r2SCAN run on ZnCoPdO4 [Imma], (101) surface, ending in Co over Zn and, on the other side, ending in Zn over 3 O finished: surface energy γ̄ (mean of top and bottom surfaces) = 1.36 J/m^2, mean surface stress (fxx + fyy)/2 (tension positive) = -1.2 N/m
r2SCAN run on Mn7C3 [Pnma, No. 62], neutral missing manganese atom (v_Mn), 8d site (0.25, 0.56, 0.02), Mn-rich conditions finished: formation energy before relaxation = 1.69 eV, ΔM_net = 4.9 μB
r2SCAN with HSE06 band edges run on beta-FeSi2, boron substitutional on silicon (B_Si), 16g (0.13, 0.04, 0.73) finished: PL FWHM (300 K, electron capture, initial charge 0) = 0.28 eV
r2SCAN run on Gd2CuO4(111) surface [Cmce, No. 64], terminated by half a plane of O over 2 Gd, from the bulk band edges finished: conduction band minimum below the vacuum level = 4.24 eV
r2SCAN run on SmCo2In [Pmma, No. 51], neutral missing cobalt atom (v_Co), in the cobalt-rich limit, 2e position at fractional coordinates 0.25, 0, 0.92 finished: defect formation energy = 1.02 eV
r2SCAN on a learned potential's paths run on Ba2Al6O11 [Pnnm], Ba migration by the vacancy mechanism, charge: 2, path: the easiest finished: activation energy for migration = 2.36 eV
r2SCAN+rVV10 with HSE06 band edges run on HgCd2S3 [Cc, No. 9], nickel substitutional on cadmium (Ni_Cd), Wyckoff position 4a (0.5, 0.08, 0.5) finished: zero-phonon line for electron capture in charge state +1 = 1.20 eV, E_rel (e⁻ capture at q = +1) = 0.26 eV, mean phonon energy of the q → q − 1 electron-capture transition with q = +1 = 29 meV, Huang–Rhys factor S (lower bound, electron capture, q = +1) = 9.0, classical electron capture barrier for charge state +1 = 0.83 eV, emission peak energy for radiative electron capture in charge state +1 = 0.93 eV
r2SCAN run on VAu4(101) surface [I4/m, No. 87], terminated by Au over Au and V finished: sphere-integrated magnetisation of the outermost vanadium atoms = 2.38 μB
HSE06 run on 2H-WS2 [P6_3/mmc, No. 194], oxygen-rhenium pair (O_S–Re_W) (remark: shallow levels aren't counted) finished: maximum stable defect charge q = 1 e, min. stable charge state = 0 e
r2SCAN with HSE06 band edges run on Na2HfSi2O7 [P-1, No. 2], aluminum substitutional on silicon (Al_Si), crystallographic site 2i, (x, y, z) = (0.27, 0.85, 0.85) finished: acceptor ionization energy (-1/0) = 1.76 eV, transition level ε(-1/0) measured down from the CBM = 4.71 eV
r2SCAN+U run on Sr2TiMoO6(100) surface [C2/m, No. 12], terminated by 2 O over Sr2TiMoO2, from the bulk band edges finished: conduction band minimum below the vacuum level = 4.30 eV
r2SCAN+rVV10 with HSE06 band edges run on W2MoSe6 [P-6m2, No. 187], missing molybdenum atom (v_Mo) finished: transition level ε(0/+1) measured from the VBM = 0.08 eV, donor ionization energy (0/+1) = 1.46 eV, acceptor ionization energy (-1/0) = 0.39 eV, transition level ε(-1/0) measured down from the CBM = 1.14 eV, transition level ε(-2/-1) measured from the VBM = 0.88 eV, transition level ε(-2/-1) measured down from the CBM = 0.65 eV
r2SCAN with HSE06 band edges run on ZrF4 [P21/c], interstitial Li (remark: further charges may be stable) finished: transition level ε(0/+1) measured from the VBM = 6.52 eV, donor ionization energy (0/+1) = 1.32 eV
r2SCAN run on K2SnCl4·H2O [Pnma], (011) surface, ending in K over ClH finished: surface energy γ = 0.14 J/m^2
r2SCAN with HSE06 band edges run on tetragonal BaTiO3 [P4mm], Cu on Ti's site, in the growth that favours it most (remark: further charges may be stable; By its imaginary polar vibration the perfect crystal would distort at 0 K, and these numbers are for the undistorted form) finished: formation energy at the VBM for charge state -1 = 2.32 eV, formation energy at the VBM for charge state -2 = 3.50 eV, formation energy at the VBM for charge state -3 = 6.09 eV
HSE06 run on Cd4TeSe3 [P-43m, No. 215], antisite selenium on the cadmium sublattice (Se_Cd) finished: PL FWHM (300 K, electron capture, initial charge +1) = 0.42 eV